Computed values

Within DFT (r2SCAN), N$_{O}$ (next to 2 Zr) in Ba$_{3}$Zr$_{2}$TaO$_{9}$ (P$\bar{3}$m1) (1 out of 18) is found to have a density of states within about 0.4 eV of the Fermi energy of 0.150 states/eV per atom. A neutral In vacancy in CuInCrS4 (Imma) (28-atom cell) was studied in PBEsol+DMFT, where its largest lasting magnetic moment of any d shell in the paramagnetic regime equals 2.448 μ_B and its maximum equal-time d-shell moment equals 2.873 μ_B. Within PET-OMat-S (machine-learned potential), Rb$_{2}$CaZn$_{2}$S$_{4}$ (C2/m) is found to have a ΔH$_{f}$ of -1.3 eV atom⁻¹. Pd$_{3}$Ni(0001) (P6$_{3}$/mmc) (d$_{slab}$ = 8.8 Å) was studied in DFT (r2SCAN) (remark: doubtful: the cells may be in different spin or electronic states, so their differences needn't come from the stated change), where its density of states within about 0.2 eV of the Fermi energy equals 1.049 states/eV per atom and its spin polarisation near the Fermi level equals -57.34 %.